Computed values

silicon-assisted abstraction MoO2Cl2* + Si* → MoO2Cl* + SiCl* on Mo(110) precovered with 16.9 Si per nm², surface cell area 1.12 nm² | r2SCAN+rVV10//rev-vdW-DF2 (remark: the same calculation in rev-vdW-DF2 missed its lab check on clean surfaces' barriers; the surface itself rearranges) | reverse Ea relative to isolated adsorbed products: 1.53 eV
splitting of surface-bound HCOOH into surface-bound CHOH and O on the ruthenium (0001) surface already carrying 1.9 ethylcyclopentadienyl ligands per square nanometer, surface cell area 1.59 nm² | RPBE//rev-vdW-DF2 (remark: an adsorbed state may be short-lived) | reverse Ea relative to isolated adsorbed products: 0.92 eV
the reaction CO* → C* + O* on Rh(111) precovered with 4.0 CHC per nm², 1.01 nm² cell | r2SCAN+rVV10//rev-vdW-DF2 (remark: the same calculation in rev-vdW-DF2 missed its lab check on clean surfaces' barriers; the surface itself rearranges; the layer rearranges into a lower form than its reference; the barrier may be too high, as the path starts above the reactants' lowest state; the layer rearranges into a higher form than its reference, and a lower one may exist; the slab's lower magnetic state isn't used) | reverse Ea relative to isolated adsorbed products: 1.99 eV